amorphous Ta50N32O18 with one tantalum atom removed (mean over sites) was studied in PBEsol on r2SCAN geometries (remark: not checked against measurements; a learned potential made the glass; sites were chosen for an easy hop of the host's atom), where its E_f (vs. bulk Ta) equals 0.86 eV. Within ωB97X-D3(BJ), the protolytic ligand substitution of IrF6(g) with HN(CH3)2(g) that produces Ir(N(CH3)2)F5(g) and releases HF(g) is found to have a r(H–F) for the bond formed in the second product of 0.93 Å and a Mayer bond order of the new H-F bond in the second product of 0.97. Within r2SCAN ΔSCF on r2SCAN+rVV10 geometries, an Al atom (bonded to Cl, and to O of the surface) of intact adsorbed AlCl on hydroxyl-terminated α-Al2O3(0001) at a bridging OH coverage of 15.3 nm⁻² (coverage 0.73 per nm²) (remark: its lab check passed, but had no case like this; partly dissociated, with a bond stretched by over 18%; its calibration, in a metal, may not carry over) is found to have a binding energy E_b of the aluminum 2p3/2 level with respect to the vacuum level of the surface without adsorbates (calibrated to one measured line) of 77.51 eV. A Si atom (bonded to 1 H at 1.48 Å, 1 O at 1.66 Å and 2 Si at 2.35 to 2.36 Å; 0.4 Å into the Si from the Si/SiO2 interface at the channel's upper face) in a stack of HfO2/nitrided-SiO2 gate stack on Si(001) was studied in HSE06 hybrid DFT (remark: one small model of the interface), where its silicon partial atomic charge (IAO scheme, ground state) equals 0.70 e. PdSbTe (P213) (r2SCAN structure) was studied in HSE06 hybrid DFT, where its Sharvin conductance per unit area through the (001) plane equals 0.385 ×10¹⁵ S/m², its Sharvin conductance per unit area through the (110) plane equals 0.350 ×10¹⁵ S/m² and its Sharvin conductance per unit area through the (111) plane equals 0.357 ×10¹⁵ S/m². a pair of neutral C and Xe atoms in vacuum (lowest electronic state found, relative to the separate atoms) was studied in scalar-relativistic r2SCAN (remark: not checked against measurements), where its interatomic potential at 0.15 Å equals 10569.6 eV, its interatomic potential at 0.2 Å equals 6125.3 eV, its interatomic potential at 0.25 Å equals 3799.4 eV, its interatomic potential at 0.3 Å equals 2505.3 eV, its interatomic potential at 0.35 Å equals 1748.4 eV and its interatomic potential at 0.4 Å equals 1270.8 eV. the gas-phase dissociation Ge(OMe)3 → Ge(OMe)2 + OCH3 was studied in ωB97M-V//ωB97X-D3(BJ) (remark: not checked against measurements), where its bond dissociation energy D_0 equals 1.39 eV. N2H4/Ir(111), clean surface (coverage 0.98 per nm², intact) was studied in RPBE (remark: the same calculation in r2SCAN+rVV10 missed its lab check), where its binding energy to the surface (negative if bound) equals -0.72 eV. Within ωB97M(2)//PBE0-D3(BJ), the gas-phase reaction CoCl2(OMe2) → CoCl2 + Me2O (remark: this method missed its lab check) is found to have a bond dissociation enthalpy, ΔH_298 of 79.0 kJ mol⁻¹. Within r2SCAN + SOC, orthorhombic SrPtSn intermetallic (Pnma, #62) (r2SCAN structure, axes b < a < c) is found to have a Sharvin conductance per unit area through the (001) plane of 0.286 ×10¹⁵ S/m², a Sharvin conductance per unit area through the (100) plane of 0.241 ×10¹⁵ S/m², a Sharvin conductance per unit area through the (010) plane of 0.341 ×10¹⁵ S/m², a Sharvin conductance per unit area through the (110) plane of 0.319 ×10¹⁵ S/m², a Sharvin conductance per unit area through the (101) plane of 0.278 ×10¹⁵ S/m² and a Sharvin conductance per unit area through the (011) plane of 0.341 ×10¹⁵ S/m². Within r2SCAN+rVV10//rev-vdW-DF2, the RhF6/Rh(111) adsorption system (remark: the same calculation in rev-vdW-DF2 missed its lab check on binding energies; the energy of spin polarization is rev-vdW-DF2's; the slab's lower magnetic state isn't used) is found to have an adsorption Gibbs free energy ΔG_ads(T, p) at T = 200 °C and p = 10 Pa, harmonic approximation of -3.53 eV, an adsorption Gibbs free energy ΔG_ads(T, p) at T = 300 °C and p = 10 Pa, harmonic approximation of -3.29 eV and an adsorption Gibbs free energy ΔG_ads(T, p) at T = 400 °C and p = 10 Pa, harmonic approximation of -3.05 eV. Within GGA-PBEsol, wurtzite GaN with Lu on 4.17% of the cation sites (stress-free, one quasi-random Ga46Lu2N48 cell, single domain) (remark: not checked against measurements) is found to have a second-order elastic constant C11 of 327 GPa, a second-order elastic constant C12 of 127 GPa, a second-order elastic constant C13 of 99 GPa, a second-order elastic constant C33 of 353 GPa and a second-order elastic constant C44 of 86 GPa.